Calculations on hexagonal Ni₃PtCu₃ (space group #176) with r²SCAN yield a principal component of the electric field gradient at the nickel site of 2.35 ×10²¹ V/m², an EFG asymmetry parameter η at the Ni site of 0.58, a Ni quadrupolar coupling magnitude of 9.21 MHz, a Ni NQR frequency ν_NQR (highest line) of 4.85 MHz, a principal component of the electric field gradient at the copper site of -1.00 ×10²¹ V/m² and an EFG asymmetry parameter η at the Cu site of 0.07.

Calculations on monoclinic Cs₂TlPb₂F₇ (space group #12) with r²SCAN yield a hull distance of 60 meV per atom, a crystal binding energy relative to isolated atoms of 3.78 eV per atom, a density of 6.15 g/cm3 and an E_form (SOC) of -2.436 eV per atom.